According to r2SCAN meta-GGA, Ac3MgAlS7 (P63) has a reflectivity at 58.4 nm (TDDFT) of 7.9 %, a reflectivity at 30.4 nm (TDDFT) of 0.37 %, a 1/α at 58.4 nm (TDDFT) of 10.5 nm, a 1/α at 30.4 nm (TDDFT) of 142.7 nm and an absorption length ratio L_abs(30.4 nm)/L_abs(58.4 nm) of 13.6. According to r2SCAN meta-GGA, BaSrCu4O4 (I-4m2) has a calculated Kane energy parameter of the lowest vertical band-to-band transition of 0.00 eV.